{"compound": "H interstitial in 3:1:2 (In:Mg:Zn) amorphous In-Mg-Zn oxide", "system": "charge -1, with H bonded to In at 1.89 Å, Mg at 2.02 Å, In at 2.15 Å, In at 2.22 Å, and 2.30 Å from the nearest O", "method": "DFT-r2SCAN", "remark": "a learned potential made the glass; this method's wavenumbers just missed their lab check", "harmonic ν_max of H [cm^-1]": 1305, "Bader net charge on hydrogen [e]": -0.54}
{"compound": "H interstitial in 1:2:4 (Al:Sn:Zn) amorphous Al-Sn-Zn oxide", "system": "defect charge -1, H bridging Zn and Sn at 1.80 and 1.83 Å respectively, H to nearest O 2.57 Å", "method": "DFT-r2SCAN", "remark": "a learned potential made the glass; this method's wavenumbers just missed their lab check", "harmonic ν_max of H [cm^-1]": 1428, "Bader net charge on hydrogen [e]": -0.41}